First-principles data

1. TiMo3CN3 [P3m1], -0.75% biaxial strain in the (11-20) plane: DFT-PBE DOS within ~0.4 eV of E_F 0.453 states/eV per atom, strain-induced change in total energy 2.576 meV per atom, average of the two in-plane principal stresses (tension taken as positive) -5.291 GPa
2. Al3B3N5P [Amm2]: DFT-r2SCAN DOS within ~0.4 eV of E_F 0.087 states/eV per atom
3. NiO [P4/mmm], on the lattice of SnO: rev-vdW-DF2 DOS within ~0.4 eV of E_F 0.893 states/eV per atom, spin polarization ratio near the Fermi energy -44.79 %, largest local spin magnetic moment μ_spin 0.912 μ_B [observed: unstrained NiO (Fm-3m): ordered moment 1.8 μB (for Ni, antiferromagnetic)]
4. GeSiC2 [P3m1]: DFT-PBEsol (remark: doubtful: the cell isn't fully relaxed) DOS within ~0.4 eV of E_F 0.209 states/eV per atom
5. NbW2MoSe8 [Pmm2], -0.75% biaxial strain in the (010) plane: PBE+D3(BJ) (remark: doubtful: the average over energy may be far from the value at the Fermi level itself, and can even change the other way) DOS within ~0.4 eV of E_F 0.269 states/eV per atom
6. Si7C6Ge [R3m], at 2 GPa: DFT (LDA) DOS within ~0.4 eV of E_F 0.128 states/eV per atom
7. face-centered cubic elemental lithium: DFT (LDA) DOS within ~0.4 eV of E_F 0.472 states/eV per atom, ΔE relative to R-3m 4.16 meV per atom
8. ruthenium cobalt nickel silicide (RuCoNi2Si8) [R3m]: DFT-PBE DOS within ~0.4 eV of E_F 0.279 states/eV per atom
9. W2SeTe3 [P21/m]: r²SCAN+D3(BJ) DOS within ~0.4 eV of E_F 0.218 states/eV per atom
10. tungsten molybdenum nitride (WMoN2) [C2/m], +1.6% uniaxial strain along [010]: DFT-PBE DOS within ~0.4 eV of E_F 0.446 states/eV per atom
11. Ba4BiAs [Cmcm], +2.25% biaxial strain in the (100) plane: DFT-PBE DOS within ~0.4 eV of E_F 0.613 states/eV per atom, average of the two in-plane principal stresses (tension taken as positive) 1.207 GPa
12. Ti3Mo3Co7 [R3m]: DFT-PBEsol DOS within ~0.4 eV of E_F 1.170 states/eV per atom
13. MnTe [R-3m]: DFT-PBEsol DOS within ~0.4 eV of E_F 0.280 states/eV per atom, largest local spin magnetic moment μ_spin 3.998 μ_B [observed: MnTe (NiAs type, P63/mmc): ordered moment 5 μB (for Mn)]
14. tantalum tungsten carbide (TaW3C2) [P63/mmc], at 12 GPa: DFT-r2SCAN DOS within ~0.4 eV of E_F 0.605 states/eV per atom
15. titanium tantalum niobium nitride (TiTa2Nb3N6) [P3m1], +1.6% biaxial strain in the (0001) plane: DFT (LDA) DOS within ~0.4 eV of E_F 0.325 states/eV per atom
16. manganese cobalt gallium silicide (Mn3Co6Ga2Si) [I4/mmm], +1% biaxial strain in the (001) plane: DFT-PBEsol DOS within ~0.4 eV of E_F 0.502 states/eV per atom, spin polarization ratio near the Fermi energy 66.22 %, largest local spin magnetic moment μ_spin 2.810 μ_B, strain-induced change in total energy 1.777 meV per atom, average of the two in-plane principal stresses (tension taken as positive) 2.500 GPa
17. TaNb3Se8 [P2/m], -0.75% uniaxial strain along [100]: DFT-PBE DOS within ~0.4 eV of E_F 0.646 states/eV per atom
18. Ge2As2Te5 [P3m1]: DFT (LDA) DOS within ~0.4 eV of E_F 0.302 states/eV per atom
19. Ga13Ge2 [R-3m]: DFT-PBE (remark: doubtful) DOS within ~0.4 eV of E_F 0.259 states/eV per atom
20. HfW3S4O4 [Cmmm], -1.5% biaxial strain in the (001) plane: DFT-PBE DOS within ~0.4 eV of E_F 0.430 states/eV per atom, strain-induced change in total energy 7.332 meV per atom, average of the two in-plane principal stresses (tension taken as positive) -5.024 GPa
21. W2TiRuO8 [Pm], +1.5% biaxial strain in the (001) plane: DFT-r2SCAN DOS within ~0.4 eV of E_F 0.383 states/eV per atom
22. LaRu4As12 [Im-3], on the lattice of LaRu4P12: DFT-PBE DOS within ~0.4 eV of E_F 0.194 states/eV per atom
23. tin platinum selenide (SnPt3Se8) [C2/m], +1% biaxial strain in the (100) plane: GFN1-xTB (tight binding) DOS within ~0.4 eV of E_F 0.328 states/eV per atom
24. tungsten tin sulfide (W3SnS8) [P-6m2]: PBE+D3(BJ) DOS within ~0.4 eV of E_F 0.079 states/eV per atom
25. indium copper oxide (InCuO) [Aem2], -0.5% uniaxial strain along [100]: DFT-r2SCAN DOS within ~0.4 eV of E_F 0.162 states/eV per atom
26. Ti4CN3 [Pmmm], at 9 GPa: DFT-PBE DOS within ~0.4 eV of E_F 0.345 states/eV per atom
27. ruthenium palladium nickel silicide (Ru4PdNi3Si4) [Pm], +1% uniaxial strain along [010]: DFT (LDA) DOS within ~0.4 eV of E_F 0.737 states/eV per atom
28. tungsten molybdenum nitride (WMo7N8) [P-6m2]: vdW-DF DOS within ~0.4 eV of E_F 0.411 states/eV per atom
29. NbSiC2 [P3m1], -1% biaxial strain in the (0001) plane: DFT-PBE (remark: doubtful: the average over energy may be far from the value at the Fermi level itself, and can even change the other way) DOS within ~0.4 eV of E_F 0.333 states/eV per atom
30. TiPt3SSe7 [Pm], at 3 GPa: DFT (LDA) (remark: doubtful) DOS within ~0.4 eV of E_F 0.269 states/eV per atom
31. tantalum molybdenum carbide (Ta3Mo3C4) [P3m1], +1.6% biaxial strain in the (0001) plane, other dimensions held: DFT (LDA) DOS within ~0.4 eV of E_F 0.487 states/eV per atom
32. Pt2SSe3 [P-1]: PBE+D3(BJ) DOS within ~0.4 eV of E_F 0.217 states/eV per atom, energy difference ΔE with respect to the Pm ordered configuration 0.168 meV per atom